[Y(C3H3O4)(H2O)7]2+ in water, square antiprismatic, singlet, ligand bound by 1 carboxyl O, protonated at carboxyl O; ligand, in any protonation state: malonate; ωB97M-V/SMD//B3LYP-D4 with 12 explicit outer waters; net intrinsic atomic orbital charge of the outer-sphere water molecules: 0.58 e
[Mn(H3SiO4)(OH)(H2O)4] in aqueous solution, octahedral, sextet, ligand bound by 1 O, protonated at O ×3; ligand, in any protonation state: silicate; ωB97M-V/SMD//B3LYP-D4 with 12 explicit outer waters; net intrinsic atomic orbital charge of the outer-sphere water molecules: 0.04 e
[Zn(C3H4N2)3(H2O)3]2+ in water, octahedral, singlet, ligand bound by 3 ring N, protonated at ring N ×3; ligand, in any protonation state: imidazole; ωB97M-V/SMD//B3LYP-D4 with 12 explicit outer waters; net intrinsic atomic orbital charge of the outer-sphere water molecules: 0.43 e
monoanion [TeO(C3H3O4)2(OH)3]⁻ in water solution, octahedral, singlet, ligand bound by 2 carboxyl O, protonated at carboxyl O ×2; ligand, in any protonation state: malonate; ωB97M-V/SMD//B3LYP-D4 with 12 explicit outer waters; net intrinsic atomic orbital charge of the outer-sphere water molecules: -0.20 e